Crystal	Case	Functional	Remark	Result
perovskite-type SrHfO₃ co-doped on the Hf sublattice with 1 Y and 1 Nb per 8 formula units	lowest arrangement found, stress-free, space group P-1, pseudocubic axes a ≤ b ≤ c, single domain at 0 K and fixed strain	r2SCAN+rVV10 with PBEsol's Born charges and ε∞	not checked against measurements	large-signal εr (E ∥ a, ±1 MV/cm) 44.2; dielectric polarisation induced along a by a 1 MV cm⁻¹ field 3.82 μC/cm²; stored energy density ∫E dP from 0 to 1 MV/cm along a 1.90 J/cm³
the gas-phase reaction Ag(dmp) → Ag + dmp	dmp: 3-dimethylaminopropyl	a collision-limit estimate on PBE0-D3(BJ)	not checked against measurements	upper bound on log10(k∞/s⁻¹) at 200 °C -0.9; upper bound on log10(k∞/s⁻¹) at 300 °C 2.3; upper bound on log10(k∞/s⁻¹) at 400 °C 4.6
a-InGaZnO₄ at a low density of 5.24 g/cm³	O atom (neighbours Ga at 1.87 Å (which has 4 O), Ga at 1.89 Å (4 O), Zn at 1.96 Å (4 O)), defect-free, quenched sample 2, 1 eV broadening, energy scale calibrated to ZnO's measured peak	r2SCAN with half a core hole	such values missed their lab check; a learned potential made the glass	X-ray absorption onset E_onset at the O K edge (0.25 Mb criterion) 532.60 eV; centre of gravity of the oxygen K-edge X-ray absorption spectrum over 528–548 eV 539.40 eV; O K-edge XAS peak position (1st of 3 peaks) 534.7 eV; position of the 2nd of 3 oxygen K-edge absorption peaks 539.4 eV; position of the 3rd of 3 oxygen K-edge X-ray absorption peaks 542.1 eV
neutral In–P bond hydrolysis in In(OH)₂(H₂O)–PH₂ (InP cluster model) in water	1 further explicit water, in pure water, hydrolysis	LC-ωPBE-D3(BJ)/SMD//B3LYP-D4	this method missed its lab check; the metal has fewer neighbors than in many solids, so may react far more easily than its film; the metal may hold too few waters; ωB97M-V's barriers on metals are below measured ones	ΔG‡ at 25 °C (maximum rise in G from the reactants or any prior minimum) 82.4 kJ mol⁻¹; decadic logarithm of the Eyring–Polanyi rate per bond in s⁻¹ at 25 °C in neat water -1.6
interstitial O₂ in amorphous InGaZnO_x (In:Ga:Zn = 1:1:2)	Fermi level at the conduction band minimum, against O2 gas	HISS	a learned potential made the glass; not checked against measurements, and a related check on crystals missed; without dispersion	standard deviation σ of ΔEf(q = 0) over sites adjoining voids 0.46 eV; standard deviation σ of ΔEf(q = -1) over sites adjoining voids 0.51 eV; standard deviation σ of ΔEf(q = -2) over sites adjoining voids 0.68 eV
corundum (Al₂O₃)	C atom occupying an O lattice site paired with a C atom occupying an Al lattice site, charge -1, atom: C with 1 C at 1.32 Å and 3 Al at 1.94 to 2.08 Å, part of the defect	DFT (r2SCAN)	-	ground-state Bader charge of C -1.02 e
clean W(110)	reaction HfCl4 → HfCl3* + Cl* at a full inhibitor layer of 1-hexene (bound by BuCHCH2 → C6H11* + ½ H2; 3.4 per nm²), less one molecule per cell,, 1.48 nm² cell	r2SCAN+rVV10	the inhibitors move aside, over an unknown barrier	reacting Hf···Cl separation at the transition state 2.71 Å; reacting Hf···W separation at the transition state 3.09 Å; reacting Cl···W separation at the transition state 2.50 Å
a-Si:H (10% H, H₁₂Si₁₀₈ cell)	reaction Si-Si + H2O → Si-OH + H-Si of one molecule with one Si-Si bond, at one 2.45 Å bond picked for a low transition state, with the attacked Si bonded to 1 H and 3 Si, and the leaving Si to 4 Si at angles of 109°, 119° and 122° to the bond, with the molecule beside it, before it reacts	r2SCAN+rVV10	a learned potential made the glass	Bader charge on the attacked Si atom 0.44 e; Bader charge on the leaving Si atom 0.06 e; Bader charge q of the O from the incoming molecule -1.25 e; net Bader charge on the transferring H 0.60 e